FeNiRh4S8 [F-43m, No. 216]
functional: OFR2
reflectance at 589 nm: 48.10 %
refractive index at 589 nm: 3.419
k at 589 nm: 2.612
refractive index at 193 nm: 1.610
k at 193 nm: 1.665

Sr2TaNbO6 [Fm-3m]
functional: DFT-r2SCAN
remark: doubtful: two programs disagree under PBEsol
reflectance at 589 nm: 41.97 %
refractive index at 589 nm: 0.364
k at 589 nm: 0.805
k at 193 nm: 0.861

Ga3AlAs3Sb [Cm]
functional: DFT-PBEsol
reflectance at 589 nm: 43.44 %
refractive index at 589 nm: 4.531
k at 589 nm: 1.205
refractive index at 193 nm: 0.968
k at 193 nm: 2.504

MgCd3Te4 [Pm-3m, No. 221]
functional: TM
reflectance at 589 nm: 39.35 %
refractive index at 589 nm: 4.277
k at 589 nm: 0.603
refractive index at 193 nm: 1.234
k at 193 nm: 2.353

Ba4Sn3TeS12 [Pm, No. 6]
functional: HSEsol
remark: doubtful: the result may have an error that comes from the set-up or the analysis
reflectance at 589 nm: 28.85 %
refractive index at 589 nm: 3.318
k at 589 nm: 0.095

CdSe [P42/mnm]
functional: AM05
remark: doubtful: the k-mesh, or the interpolation on it, may be too coarse
reflectance at 589 nm: 23.20 %
refractive index at 589 nm: 2.803
k at 589 nm: 0.369
expt.: CdSe (P63mc): refractive index = 2.5 (infrared transparency range)

NaAgF2 [P63/mmc], Cd substituting for Na, 1 in 8
functional: DFT-r2SCAN
reflectance at 589 nm: 3.041 %
refractive index at 589 nm: 1.421
k at 589 nm: 0.032
refractive index at 193 nm: 1.552
k at 193 nm: 0.576

Cd3Y3PtCu2 [P-62m]
functional: DFT-r2SCAN
reflectance at 589 nm: 58.46 %
refractive index at 589 nm: 2.257
k at 589 nm: 3.336
refractive index at 193 nm: 1.158
k at 193 nm: 1.710